ωB97X-D3(BJ) run on gas-phase formation of Hf(CH₃)F₃ and In(CH₃)₂F from HfF₄ and In(CH₃)₃ via ligand exchange finished: first reactant's reacting Hf–F bond length = 1.90 Å, BO_Mayer(Hf–F) of the reacting bond in reactant 1 = 0.98, q_Hirshfeld(Hf) in the first reactant = 1.07 e, length of the reacting In–C bond in the second reactant = 2.15 Å, Mayer bond order (MBO) of the reactive In–C bond in the second reactant = 1.03, q_Hirshfeld(In) in reactant 2 = 0.60 e